Calculated properties

Crystal	System	Theory	Remark	Result
Si(100)-2×1 fully terminated by H–Si–Si–H dimers	reaction Si-H* + PCl3 → Si-PCl2* + HCl (ligand exchange on a hydrogen-ended surface), 1.18 nm² cell	HSE06-D3(BJ)//r²SCAN+rVV10 with a ωB97M-V cluster correction	not checked against measurements; a lower path may exist	E_a (from the adsorbed state) 2.39 eV; ΔE‡ relative to separated reactants 1.98 eV; reverse barrier height measured from the adsorbed product state 2.42 eV; overall ΔE‡ including the desorption step (greatest rise from any state to any that follows it) 2.39 eV
MFM capacitor at V = 0 (film: Pca21 ZrO2 (001), both electrodes: Mo (110))	10 cation planes thick, bcc Mo strained to fit the film, abrupt single-domain model, polarization counted from cubic fluorite, planes counted from the interface that the polarization points away from	r²SCAN+rVV10	not checked against measurements	mean cation Bader charge q_Bader in cation plane 1 2.45 e; mean cation Bader charge q_Bader in cation plane 2 2.68 e; mean cation Bader charge q_Bader in cation plane 3 2.68 e; mean cation Bader charge q_Bader in cation plane 4 2.68 e; mean cation Bader charge q_Bader in cation plane 5 2.68 e; mean cation Bader charge q_Bader in cation plane 6 2.68 e
a free-standing (001) film of 6 cation layers cut from tetragonal (P42/nmc) Hf0.5Zr0.5O2	indexed on a 3.6 × 3.6 × 5.2 Å cell, Hf and Zr in alternate planes, with 4 H2O taken up on each face per 26 Å² cell	PBEsol on r²SCAN+rVV10 geometries	the same calculation in r2SCAN+rVV10 missed its lab check; it may have no barrier to the lower form; only metastable	γ_surf (mean of both faces, relative to the crystal and free H2O at 0 K) -0.99 J m⁻²
amorphous Al2O3/amorphous In3GaZn2O8 heterostructure	In atom (bonded to 6 O at 1.99 to 2.46 Å; 3.6 Å from the defect's centre; 6.6 Å into the amorphous In3GaZn2O8 from the other interface) at an O vacancy (charge +2; 6.8 Å into the amorphous In3GaZn2O8 from the interface) in a stack	HSE06 ΔSCF	atoms' shifts narrowly missed their lab check; one small model of the interface; includes a wider rearrangement of the stack; an unsure alignment	core-level shift (CLS) of In 3d from its mean binding energy inside the pristine (defect-free) amorphous In3GaZn2O8 0.28 eV
cubic In2O3	gallium–zinc defect pair (Ga_In–Zn_In), charge 0, spin 1/2, on the In site with 6 O at a mean 2.18 Å and the In site with 6 O at a mean 2.19 Å, about C1 symmetry, nucleus: O with 1 Ga at 2.12 Å and 2 In at 2.21 to 2.31 Å, with the most spin	r²SCAN on HSE06 geometries	a lower, rearranged state exists; in a test radical the isotropic part was over 25% off the all-electron value	¹⁷O A_iso -91.1 MHz; uniaxial hyperfine constant b of the oxygen-17 nucleus (A∥ = a + 2b) -111 MHz
fluorinated wurtzite ZnO(10-10) (F coverage 11.9 nm⁻²)	C atom (in C2H6In; bonded to 3 H and In; C-In 2.15 Å) of reacted InMe3 (split into C2H6In (on F and O) and CH3 (on Zn)), coverage 0.75 per nm²	HSE06 ΔSCF on r²SCAN+rVV10 geometries	its lab check passed, but had no case like this; the surface is metastable, as it has a lower form; other products may be lower	C 1s core-level binding energy (CLBE, from the surface's pre-adsorption vacuum level, aligned to one measured peak) 290.26 eV
CHOH* dissociation to HCO* + H* over ε-TaN(10-11) with N termination	-	rev-vdW-DF2	-	oxygen-hydrogen distance in the activated complex (bond being broken) 1.17 Å; transition-state imaginary-mode wavenumber with immobile slab atoms, sign dropped 1064 cm-1; q_Bader(ads) at the TS -0.89 e; ZPVE correction to the forward barrier height -0.14 eV
GaN	phosphorus–fluorine defect pair (P_N–F_i), net spin 0 μB at charge +3 and 1 μB at charge +2, in a metastable form at charge +2	HISS	it has rearranged away from the named sites; one charge is never the lowest (negative U)	configuration-coordinate difference ΔQ between the q = +3 and q = +2 equilibrium geometries 4.03 amu^½ Å; peak atomic displacement for the +3/+2 charge-state pair 0.26 Å